Simulation summary

Crystal  Space group  System  Theory  Remark  E_form [eV]
BiSbTe₃  -  neutral antisite Te on the Bi sublattice (TeBi) in a sheet, 20 atoms per supercell, pure elements as reference  PBE+D3(BJ)  doubtful: it includes the strain energy of another functional's geometry  1.27
Ta₄C₃  R3m  neutral Ta vacancy (VTa) (site 4 of 4), C-rich limit, 28-atom supercell  PBE+rVV10L  doubtful: it includes the strain energy of another functional's geometry  4.17
ordered In₀.₂₅Ga₀.₅Al₀.₂₅Sb  R3m  neutral Ga vacancy (VGa) (site 2 of 2), 32 atoms per supercell, pure elements as reference  DFT-r2SCAN  doubtful  2.42
CuPt-type In₀.₅Al₀.₅P  -  neutral P vacancy (VP) (next to 1 Al and 3 In), 28 atoms per supercell, pure elements as reference  revTPSS  doubtful: it includes the strain energy of another functional's geometry  2.27
ordered Hf₀.₂₅Zr₀.₂₅Ti₀.₅N  I4̄m2  neutral N self-interstitial (Nᵢ), 32 atoms per supercell, pure elements as reference  MACE-MPA-0 (machine-learned potential)  -  2.44
ordered In₀.₅Ga₀.₅Se  -  neutral Ga vacancy (VGa) in a sheet, 48 atoms per supercell, pure elements as reference  r2SCAN+D3(BJ)-ATM  doubtful: it includes the strain energy of another functional's geometry  2.57
HfSnSSe3  P3m1  neutral Se vacancy (site 3 of 3), 24-atom cell, from the pure elements  r2SCAN+D3(BJ)  -  4.15
2H-molybdenum(IV) selenide  -  neutral antisite Mo on the Se sublattice (MoSe), Mo-rich limit, 24-atom supercell  DFT (LDA)  doubtful: it includes the strain energy of another functional's geometry  4.37
half-Heusler PtMnSb  -  neutral antisite Pt on the Sb sublattice (PtSb), 24 atoms per supercell, pure elements as reference  optB88-vdW  doubtful: it includes the strain energy of another functional's geometry  1.33
ordered PbSn₂S₁.₅Se₁.₅  Pm  neutral antisite S on the Sn sublattice (SSn) (site 4 of 4), 24 atoms per supercell, pure elements as reference  DFT-PBE  -  2.24
dialuminum triselenide  Cc  neutral Se vacancy (VSe) (site 1 of 3), Al-rich limit, 30-atom supercell  WC  doubtful: it includes the strain energy of another functional's geometry  0.58
alpha-trigermanium tetranitride  -  neutral O at an interstitial site (Oᵢ), N-rich limit, 28-atom supercell  PBE+D3(BJ)  doubtful: it includes the strain energy of another functional's geometry  1.20